formula, symmetry, theory, result
AuNiPdSn, "F4̄3m, No. 216", r2SCAN, 3d-projected local density of states at the Fermi level per eV per nickel atom 0.67; 4d-projected local density of states at the Fermi level per eV per palladium atom 0.24; 5d-projected local density of states at the Fermi level per eV per gold atom 0.11; 5s-projected local density of states at the Fermi level per eV per tin atom 0.071; 5p-projected local density of states at the Fermi level per eV per tin atom 0.41
Ni₂Zn₃, "P4/mmm, No. 123", r2SCAN, 3d-projected local density of states at the Fermi level per eV per nickel atom 0.62; 3d-projected local density of states at the Fermi level per eV per zinc atom 0.008
La₂Pd₅Sn₃, "Ibam, No. 72", r2SCAN, 5d-projected local density of states at the Fermi level per eV per lanthanum atom 1.03; 4f-projected local density of states at the Fermi level per eV per lanthanum atom 0.10; 4d-projected local density of states at the Fermi level per eV per palladium atom 0.28; 5s-projected local density of states at the Fermi level per eV per tin atom 0.052; 5p-projected local density of states at the Fermi level per eV per tin atom 0.74
Sr3Ga9Al2, Immm, r2SCAN, 4d-projected local density of states at the Fermi level per eV per strontium atom 0.35; 4s-projected local density of states at the Fermi level per eV per gallium atom 0.068; 4p-projected local density of states at the Fermi level per eV per gallium atom 0.26; 3p-projected local density of states at the Fermi level per eV per aluminum atom 0.28
Nb₅PbSe₈, "C2/m, No. 12", r2SCAN, 6s-projected local density of states at the Fermi level per eV per lead atom 0.013; 6p-projected local density of states at the Fermi level per eV per lead atom 0.29; 4d-projected local density of states at the Fermi level per eV per niobium atom 0.68; 4p-projected local density of states at the Fermi level per eV per selenium atom 0.092
BaYPdS3, Cmcm, r2SCAN, 5d-projected local density of states at the Fermi level per eV per barium atom 0.098; 4d-projected local density of states at the Fermi level per eV per yttrium atom 0.16; 4d-projected local density of states at the Fermi level per eV per palladium atom 1.51; 3p-projected local density of states at the Fermi level per eV per sulfur atom 0.59
CoPt₈V₂, "C2/m, No. 12", r2SCAN, 3d-projected local density of states at the Fermi level per eV per vanadium atom 1.23; 3d-projected local density of states at the Fermi level per eV per cobalt atom 1.12; 5d-projected local density of states at the Fermi level per eV per platinum atom 0.52
CoHfPtRh, "Pmmm, No. 47", r2SCAN, 5d-projected local density of states at the Fermi level per eV per hafnium atom 0.21; 3d-projected local density of states at the Fermi level per eV per cobalt atom 0.67; 4d-projected local density of states at the Fermi level per eV per rhodium atom 0.25; 5d-projected local density of states at the Fermi level per eV per platinum atom 0.12
Sn₂SrZn₂, "P2₁/m, No. 11", r2SCAN, 4d-projected local density of states at the Fermi level per eV per strontium atom 0.14; 3d-projected local density of states at the Fermi level per eV per zinc atom 0.006; 5s-projected local density of states at the Fermi level per eV per tin atom 0.035; 5p-projected local density of states at the Fermi level per eV per tin atom 0.26
BaIn₂Sr₈, "C2/m, No. 12", r2SCAN, 5d-projected local density of states at the Fermi level per eV per barium atom 0.93; 4d-projected local density of states at the Fermi level per eV per strontium atom 0.52; 5s-projected local density of states at the Fermi level per eV per indium atom 0.020; 5p-projected local density of states at the Fermi level per eV per indium atom 0.74
Pd₅Pt₄V₂, "P2/m, No. 10", r2SCAN, 3d-projected local density of states at the Fermi level per eV per vanadium atom 1.18; 4d-projected local density of states at the Fermi level per eV per palladium atom 0.68; 5d-projected local density of states at the Fermi level per eV per platinum atom 0.61
Ti2Ni2Ir2ZnAl, P-4m2, r2SCAN, 3d-projected local density of states at the Fermi level per eV per titanium atom 0.76; 3d-projected local density of states at the Fermi level per eV per nickel atom 0.51; 5d-projected local density of states at the Fermi level per eV per iridium atom 0.27; 3d-projected local density of states at the Fermi level per eV per zinc atom 0.011; 3p-projected local density of states at the Fermi level per eV per aluminum atom 0.26
Ga₃Ni₄, "R3̄, No. 148", r2SCAN, 3d-projected local density of states at the Fermi level per eV per nickel atom 0.63; 4s-projected local density of states at the Fermi level per eV per gallium atom 0.054; 4p-projected local density of states at the Fermi level per eV per gallium atom 0.25
As₂CoLaPd, "P4/nmm, No. 129", r2SCAN, 5d-projected local density of states at the Fermi level per eV per lanthanum atom 0.29; 4f-projected local density of states at the Fermi level per eV per lanthanum atom 0.083; 3d-projected local density of states at the Fermi level per eV per cobalt atom 0.60; 4d-projected local density of states at the Fermi level per eV per palladium atom 0.34; 4s-projected local density of states at the Fermi level per eV per arsenic atom 0.029; 4p-projected local density of states at the Fermi level per eV per arsenic atom 0.26
MgPdPtCu, Pmmm, r2SCAN, 4d-projected local density of states at the Fermi level per eV per palladium atom 0.27; 5d-projected local density of states at the Fermi level per eV per platinum atom 0.35; 3d-projected local density of states at the Fermi level per eV per copper atom 0.14
Sc3TiRh4, P4/mmm, r2SCAN, 3d-projected local density of states at the Fermi level per eV per scandium atom 0.35; 3d-projected local density of states at the Fermi level per eV per titanium atom 1.47; 4d-projected local density of states at the Fermi level per eV per rhodium atom 0.48
Ca₂Ge₄La, "Immm, No. 71", r2SCAN, 3d-projected local density of states at the Fermi level per eV per calcium atom 0.38; 5d-projected local density of states at the Fermi level per eV per lanthanum atom 0.68; 4f-projected local density of states at the Fermi level per eV per lanthanum atom 0.15; 4s-projected local density of states at the Fermi level per eV per germanium atom 0.046; 4p-projected local density of states at the Fermi level per eV per germanium atom 0.28
Co₂Ga₉, "P2₁/c, No. 14", r2SCAN, 3d-projected local density of states at the Fermi level per eV per cobalt atom 0.41; 4s-projected local density of states at the Fermi level per eV per gallium atom 0.044; 4p-projected local density of states at the Fermi level per eV per gallium atom 0.14
FeHf₂N₄Sr, "Cmcm, No. 63", r2SCAN, 4d-projected local density of states at the Fermi level per eV per strontium atom 0.086; 3d-projected local density of states at the Fermi level per eV per iron atom 0.82; 5d-projected local density of states at the Fermi level per eV per hafnium atom 0.25; 2p-projected local density of states at the Fermi level per eV per nitrogen atom 0.083
Ir₃Sn₂Zr₂, "R3m, No. 160", r2SCAN, 4d-projected local density of states at the Fermi level per eV per zirconium atom 0.42; 5d-projected local density of states at the Fermi level per eV per iridium atom 0.58; 5s-projected local density of states at the Fermi level per eV per tin atom 0.034; 5p-projected local density of states at the Fermi level per eV per tin atom 0.29
Ca₂Cs₃F₉K, "P3̄m1, No. 164", r2SCAN, 3d-projected local density of states at the Fermi level per eV per calcium atom 0.010; 2p-projected local density of states at the Fermi level per eV per fluorine atom 1.62
CaGeSn, "Cmcm, No. 63", r2SCAN, 3d-projected local density of states at the Fermi level per eV per calcium atom 0.29; 5s-projected local density of states at the Fermi level per eV per tin atom 0.066; 5p-projected local density of states at the Fermi level per eV per tin atom 0.47; 4s-projected local density of states at the Fermi level per eV per germanium atom 0.057; 4p-projected local density of states at the Fermi level per eV per germanium atom 0.28
Cu₃Ge₂Sr, "C2/m, No. 12", r2SCAN, 4d-projected local density of states at the Fermi level per eV per strontium atom 0.42; 3d-projected local density of states at the Fermi level per eV per copper atom 0.15; 4s-projected local density of states at the Fermi level per eV per germanium atom 0.031; 4p-projected local density of states at the Fermi level per eV per germanium atom 0.60
PdSc₆Zn₅, "Cmmm, No. 65", r2SCAN, 3d-projected local density of states at the Fermi level per eV per scandium atom 0.98; 4d-projected local density of states at the Fermi level per eV per palladium atom 0.13; 3d-projected local density of states at the Fermi level per eV per zinc atom 0.017
Pd₂SnZr₂, "P4/mbm, No. 127", r2SCAN, 4d-projected local density of states at the Fermi level per eV per zirconium atom 0.79; 4d-projected local density of states at the Fermi level per eV per palladium atom 0.16; 5s-projected local density of states at the Fermi level per eV per tin atom 0.023; 5p-projected local density of states at the Fermi level per eV per tin atom 0.20
T′-La2PdO4, I4/mmm, r2SCAN, 5d-projected local density of states at the Fermi level per eV per lanthanum atom 0.031; 4f-projected local density of states at the Fermi level per eV per lanthanum atom 0.014; 4d-projected local density of states at the Fermi level per eV per palladium atom 1.31; 2p-projected local density of states at the Fermi level per eV per oxygen atom 0.31
FeMn₂N₄Ru, "P1, No. 1", r2SCAN, 3d-projected local density of states at the Fermi level per eV per manganese atom 0.50; 3d-projected local density of states at the Fermi level per eV per iron atom 0.85; 4d-projected local density of states at the Fermi level per eV per ruthenium atom 0.75; 2p-projected local density of states at the Fermi level per eV per nitrogen atom 0.19
Co₁₄FeMn, "Cmmm, No. 65", r2SCAN, 3d-projected local density of states at the Fermi level per eV per manganese atom 0.33; 3d-projected local density of states at the Fermi level per eV per iron atom 0.44; 3d-projected local density of states at the Fermi level per eV per cobalt atom 0.77
V4Cr2Ga, R-3m, r2SCAN, 3d-projected local density of states at the Fermi level per eV per vanadium atom 1.34; 3d-projected local density of states at the Fermi level per eV per chromium atom 0.79; 4s-projected local density of states at the Fermi level per eV per gallium atom 0.090; 4p-projected local density of states at the Fermi level per eV per gallium atom 0.43
GaMg₂Sn₃, "P4/mmm, No. 123", r2SCAN, 4s-projected local density of states at the Fermi level per eV per gallium atom 0.14; 4p-projected local density of states at the Fermi level per eV per gallium atom 0.28; 5s-projected local density of states at the Fermi level per eV per tin atom 0.074; 5p-projected local density of states at the Fermi level per eV per tin atom 0.50
AgSSeTeTlZr, "P2₁/m, No. 11", r²SCAN+rVV10, 4p-projected local density of states at the Fermi level per eV per selenium atom 0.007; 3p-projected local density of states at the Fermi level per eV per sulfur atom 0.014
CaPd₁₅Y₄, "P4/mmm, No. 123", r2SCAN, 3d-projected local density of states at the Fermi level per eV per calcium atom 0.27; 4d-projected local density of states at the Fermi level per eV per yttrium atom 0.37; 4d-projected local density of states at the Fermi level per eV per palladium atom 0.32